Compound, Space group, Functional, Remark, Result
tetragonal ordered Hf₀.₅Ti₀.₅N, P4/mmm, DFT (PBEsol), -, density of states within about 0.2 eV of the Fermi energy 0.392 states/eV per atom; average electron speed at the Fermi level 7.681 10⁵ m/s; Voigt–Reuss–Hill shear modulus 183.3 GPa; E_VRH 454.0 GPa; elastic tensor component C11 529.0 GPa; elastic tensor component C12 226.2 GPa
tetragonal MgTe₃, P-42₁m, PET-MAD-S 1.6 (machine-learned potential), -, atomic volume 34.5 Å3/atom
PtNi4Cu5, P4/mmm, EAM (force field), doubtful: it relaxed to a cell whose proportions differ from the given one's by over 8%; without LO-TO splitting, highest-frequency Γ mode without LO–TO splitting 259 cm^-1
Y3TlZnP4, P-43m, DFT (PBE), without LO-TO splitting, highest-frequency Γ mode without LO–TO splitting 297 cm^-1